First-principles data

1. intermetallic ZrAu [P4/nmm], (101) facet, t_film = 12.2 Å: DFT (r2SCAN) γ_surf 1.95 J/m2
2. intermetallic Nb₈Mn [I4/mmm], (100) facet, t_film = 14.5 Å: PET-OMat-S (machine-learned potential) γ_surf 2.20 J/m2
3. InGa₂AlSe₆ (indium gallium aluminum selenide) [C2/c], (110) facet, t_film = 8.4 Å: DFT-PBEsol γ_surf 0.33 J/m2
4. Cd5S3Te2 [R3m], (11-20) surface, 4.3 Å film: DFT (r2SCAN) γ_surf 0.26 J/m2
5. L12 NbRh₃, (311) facet, t_film = 3.5 Å: PET-OMat-S (machine-learned potential) γ_surf 2.63 J/m2
6. intermetallic Co₃Pt₄Ni [I4/mmm], (100) facet, t_film = 7.5 Å: MACE-MPA-0 (machine-learned potential) γ_surf 2.05 J/m2
7. CsPbTlCl6 [P312], (11-20) surface, 7.2 Å film: PET-OMAD-S (machine-learned potential) γ_surf 0.08 J/m2
8. ScNbSi (scandium niobium silicide) [P4/nmm], (100) facet, t_film = 9.6 Å: PET-OMAD-S (machine-learned potential) γ_surf 1.99 J/m2